Calculated properties

1. titanium disilicide (Fddd, No. 70), C54 crystal, b axis shortest and c longest, stretched parallel to [001], all but the axial stress relaxed: r2SCAN (remark: past the first instability in r2SCAN) interatomic distance of the most elongated Ti-Si neighbor pair at 10% strain in tension 2.724 Å, interatomic distance of the most elongated Ti-Si neighbor pair at 12.5% strain in tension 2.769 Å, interatomic distance of the most elongated Ti-Si neighbor pair at 15% strain in tension 2.814 Å, interatomic distance of the most elongated Ti-Si neighbor pair at 17.5% strain in tension 2.858 Å, interatomic distance of the most elongated Ti-Si neighbor pair at 20% strain in tension 2.902 Å, interatomic distance of the most elongated Ti-Si neighbor pair at 22.5% strain in tension 2.945 Å